Calculated properties

When rhombohedral Mg2Cd3S3Se2 (R3m) (under biaxial strain of +1.5% in the (0001) plane) is calculated with PET-MAD-S 1.6+D3(BJ) (machine-learned potential) (remark: without LO-TO splitting), the ω_max(Γ) is 370 cm-1.